Simulation summary

Within DFT-HSE06, Ir$_{\mathrm{Zr}}$ in tetragonal O$_{2}$Zr (with the pure elements as reservoirs) (remark: a hybrid suits this metal reservoir poorly; not checked against measurements) is found to have a formation energy with Fermi level at valence band top (charge -1) of 13.47 eV and a formation energy with Fermi level at valence band top (charge -3) of 20.87 eV.

CaCu$_{2}$Sn$_{2}$ (C2/m, No. 12) (r2SCAN structure, axes b < c < a) was studied in PBEsol + Boltzmann transport with a constant relaxation time (remark: the same calculation in r2SCAN missed its lab check on Hall coefficients for a constant mean free path), where its ordinary weak-field Hall coefficient at 295 K (negative if electron-like) (averaged over directions) equals 1.68 ×10⁻¹⁰ m³/C.

gaseous PtH (name: platinum monohydride) was studied in ωB97M-V//ωB97X-D3(BJ) (remark: spin-contaminated; the ion may have a lower form), where its change in the cation's energy on relaxing from the neutral's geometry equals -0.01 eV.

Within optB88-vdW//rev-vdW-DF2, chlorine-assisted activation H$_{2}$* + Cl* → HCl* + H* on Mo(110) precovered with 8.9 Cl per nm² (1.12 nm² cell) (remark: not checked against measurements; the layer rearranges into a higher form than its reference, and a lower one may exist) is found to have a reaction energy (each species adsorbed separately) of 0.27 eV.